Computed values

At the PBEsol level, C4CuGaN2P2 (space group Cmm2) (remark: doubtful: the cell and its end members may not have kept one structure) shows an energy of mixing from CuGaC4N4 and CuGaC4P4 in the P-43m structure of -37.07 meV/atom.